First-principles data

Within r²SCAN+rVV10 with HSE06 band edges, Cl incorporated on the O sublattice in Te<sub>2</sub>SO<sub>7</sub> [Pmn2<sub>1</sub>] (2a (0, 0.71, 0.67)) (remark: The perfect crystal gains by a distortion that a defect or a carrier set off in another calculation, so it is probably unstable at 0 K, and these numbers are for the undistorted form) is found to have a transition level (1+/1-) above E<sub>v</sub> of 2.78 eV and a transition level (1+/1-) below E<sub>c</sub> of 1.67 eV. Within HSE, a S-on-Ga antisite defect in InGaS<sub>3</sub> [Cmc2<sub>1</sub>] is found to have a transition level (3+/1+) above E<sub>v</sub> of 0.61 eV, a transition level (3+/1+) below E<sub>c</sub> of 2.16 eV, a donor level (1+/0) above E<sub>v</sub> of 1.23 eV, a donor level (1+/0) below E<sub>c</sub> of 1.54 eV, an acceptor level (0/1-) above E<sub>v</sub> of 1.39 eV and an acceptor level (0/1-) below E<sub>c</sub> of 1.38 eV. Se on Cd's site in CdZnSe2 [R3m] was studied in r²SCAN+rVV10 with HSE06 band edges (remark: further charges may be stable), where its double donor level (2+/1+) above E<sub>v</sub> equals 0.20 eV, its double donor level (2+/1+) below E<sub>c</sub> equals 1.53 eV, its donor level (1+/0) above E<sub>v</sub> equals 0.50 eV, its donor level (1+/0) below E<sub>c</sub> equals 1.23 eV, its transition level (0/2-) above E<sub>v</sub> equals 1.47 eV and its transition level (0/2-) below E<sub>c</sub> equals 0.26 eV. Y incorporated on the Zr sublattice adjacent to Y incorporated on the Zr sublattice in monoclinic ZrO<sub>2</sub> [P2<sub>1</sub>/c] was studied in PBE0 (remark: the host may rearrange around Y_Zr–Y_Zr(+2); the host may rearrange around Y_Zr–Y_Zr(+1)), where its double donor level (2+/1+) above E<sub>v</sub> equals 0.65 eV. C on P's site in Ga5P3Se3 [Pmm2] (site 1c at 0.5 0 0.75) was studied in r²SCAN with HSE06 band edges, where its acceptor level (0/1-) above E<sub>v</sub> equals 0.08 eV and its acceptor level (0/1-) below E<sub>c</sub> equals 1.51 eV. Cl incorporated on the O sublattice in Ga<sub>4</sub>TiO<sub>8</sub> [C2/m] (4i site at (0.44, 0, 0.08)) was studied in r²SCAN with HSE06 band edges (remark: further charges may be stable), where its donor level (1+/0) above E<sub>v</sub> equals 3.48 eV and its donor level (1+/0) below E<sub>c</sub> equals 0.78 eV. Within HSE, interstitial H in CsK<sub>2</sub>Ho(PO<sub>4</sub>)<sub>2</sub> [P-3m1] (remark: 4f levels left out) is found to have a transition level (1+/1-) above E<sub>v</sub> of 4.77 eV and a transition level (1+/1-) below E<sub>c</sub> of 2.03 eV. F incorporated on the O sublattice adjacent to Si incorporated on the Ga sublattice in β-Ga<sub>2</sub>O<sub>3</sub> was studied in PBE0 (remark: F_O–Si_Ga(0) has rearranged away from the named sites; at or just beyond a band edge in HSE06), where its transition level (2+/0) above E<sub>v</sub> equals 4.72 eV and its transition level (2+/0) below E<sub>c</sub> equals 0.18 eV. Sr incorporated on the Cs sublattice in Cs<sub>2</sub>ZrF<sub>6</sub> [P-3m1] was studied in HSE (remark: further charges may be stable), where its donor level (1+/0) above E<sub>v</sub> equals 8.27 eV, its donor level (1+/0) below E<sub>c</sub> equals 0.95 eV, its acceptor level (0/1-) above E<sub>v</sub> equals 8.79 eV and its acceptor level (0/1-) below E<sub>c</sub> equals 0.43 eV. An O vacancy defect in Hf<sub>3</sub>TiO<sub>8</sub> [I-42m] (8i site at (0.21, 0.21, 0.16)) was studied in r²SCAN with HSE06 band edges, where its transition level (2+/0) above E<sub>v</sub> equals 4.21 eV, its transition level (2+/0) below E<sub>c</sub> equals 0.95 eV, its acceptor level (0/1-) above E<sub>v</sub> equals 4.35 eV and its acceptor level (0/1-) below E<sub>c</sub> equals 0.81 eV. Within PBE0, W incorporated on the Hf sublattice adjacent to an O vacancy defect in m-HfO<sub>2</sub> is found to have a transition level (4+/3+) above E<sub>v</sub> of 2.60 eV, a triple donor level (3+/2+) above E<sub>v</sub> of 3.52 eV, a double donor level (2+/1+) above E<sub>v</sub> of 3.63 eV, a donor level (1+/0) above E<sub>v</sub> of 4.12 eV, an acceptor level (0/1-) above E<sub>v</sub> of 5.05 eV and a double acceptor level (1-/2-) above E<sub>v</sub> of 5.25 eV. A Sb vacancy defect in Ba<sub>2</sub>LaSbO<sub>6</sub> [R-3] was studied in HSE, where its transition level (1-/3-) above E<sub>v</sub> equals 2.38 eV, its transition level (1-/3-) below E<sub>c</sub> equals 3.47 eV, its transition level (3-/5-) above E<sub>v</sub> equals 2.63 eV and its transition level (3-/5-) below E<sub>c</sub> equals 3.22 eV. Within HSE, a Cu vacancy defect in Sr<sub>4</sub>Cu<sub>2</sub>O<sub>7</sub> [P2<sub>1</sub>/c] is found to have a donor level (1+/0) above E<sub>v</sub> of 0.96 eV, a donor level (1+/0) below E<sub>c</sub> of 1.22 eV, an acceptor level (0/1-) above E<sub>v</sub> of 1.27 eV and an acceptor level (0/1-) below E<sub>c</sub> of 0.90 eV. C on O's site in TiO2(B) [C2/m] (site 4i at 0.26 0 0.15) was studied in DD-RSH-CAM (remark: further charges may be stable), where its transition level (4+/2-) above E<sub>v</sub> equals 3.71 eV and its transition level (4+/2-) below E<sub>c</sub> equals 1.77 eV. Mg incorporated on the Pr sublattice in Pr<sub>2</sub>O<sub>2</sub>Te [I4/mmm] was studied in r²SCAN with HSE06 band edges (remark: further charges may be stable; 4f levels left out), where its acceptor level (0/1-) above E<sub>v</sub> equals 0.19 eV and its acceptor level (0/1-) below E<sub>c</sub> equals 2.17 eV. Within HSE, an As vacancy defect in K<sub>3</sub>Ag<sub>3</sub>As<sub>2</sub> [R-3m] is found to have a donor level (1+/0) above E<sub>v</sub> of 1.52 eV and a donor level (1+/0) below E<sub>c</sub> of 0.11 eV. Within HSE, Ni incorporated on the Mo sublattice in Al<sub>2</sub>MoO<sub>6</sub> [P4<sub>2</sub>/mnm] (remark: further charges may be stable) is found to have an acceptor level (0/1-) above E<sub>v</sub> of 0.07 eV, an acceptor level (0/1-) below E<sub>c</sub> of 2.13 eV, a double acceptor level (1-/2-) above E<sub>v</sub> of 0.75 eV and a double acceptor level (1-/2-) below E<sub>c</sub> of 1.46 eV. The Cs self-interstitial in CsTmS<sub>2</sub> [R-3m] was studied in DD-RSH-CAM (remark: 4f levels left out), where its donor level (1+/0) above E<sub>v</sub> equals 3.63 eV and its donor level (1+/0) below E<sub>c</sub> equals 0.05 eV. Interstitial Pd in cubic diamond (C) was studied in DD-RSH-CAM, where its donor level (1+/0) above E<sub>v</sub> equals 0.80 eV, its donor level (1+/0) below E<sub>c</sub> equals 4.78 eV, its acceptor level (0/1-) above E<sub>v</sub> equals 4.15 eV and its acceptor level (0/1-) below E<sub>c</sub> equals 1.43 eV. O incorporated on the P sublattice in Mg<sub>2</sub>ZnP<sub>2</sub> [P3m1] (1c site (2/3, 1/3, 0.13)) was studied in r²SCAN with HSE06 band edges, where its transition level (1+/1-) above E<sub>v</sub> equals 1.53 eV and its transition level (1+/1-) below E<sub>c</sub> equals 0.12 eV. Within r²SCAN with HSE06 band edges, Ga incorporated on the Si sublattice in zinc blende GeSi is found to have an acceptor level (0/1-) above E<sub>v</sub> of 0.03 eV and an acceptor level (0/1-) below E<sub>c</sub> of 1.07 eV. Within DD-RSH-CAM, a S vacancy defect in CuBSeS [Cc] is found to have a transition level (2+/0) above E<sub>v</sub> of 0.73 eV, a transition level (2+/0) below E<sub>c</sub> of 1.95 eV, an acceptor level (0/1-) above E<sub>v</sub> of 1.36 eV, an acceptor level (0/1-) below E<sub>c</sub> of 1.32 eV, a double acceptor level (1-/2-) above E<sub>v</sub> of 2.12 eV and a double acceptor level (1-/2-) below E<sub>c</sub> of 0.56 eV. Al on Sn's site in Mg2SnGeP4 [I-4] was studied in r²SCAN with HSE06 band edges (remark: further charges may be stable), where its acceptor level (0/1-) above E<sub>v</sub> equals 0.15 eV and its acceptor level (0/1-) below E<sub>c</sub> equals 2.12 eV. Within r²SCAN+rVV10 with HSE06 band edges, a Mg vacancy defect in CaAl2Si2-type BaMg<sub>2</sub>As<sub>2</sub> is found to have a double acceptor level (1-/2-) above E<sub>v</sub> of 0.68 eV and a double acceptor level (1-/2-) below E<sub>c</sub> of 0.99 eV.